Calculated properties

Crystal; System; Method; IAO charge on Cr [e]; Intrinsic atomic orbital charge on the hydrogen sulfate ligand [e]; IAO charge per coordinated H2O (avg.) [e]; Charge of the most positive hydrogen atom in the intrinsic atomic orbital basis [e]; Electron spin population at the chromium centre
aqueous-phase [Cr(HSO4)(H2O)5]2+; "octahedral, quartet, ligand bound by 1 sulfuryl O, protonated at sulfuryl O; ligand, in any protonation state: sulfate"; ωB97M-V/SMD//B3LYP-D4 with no outer waters; 1.60; -0.68; 0.22; 0.459; 2.93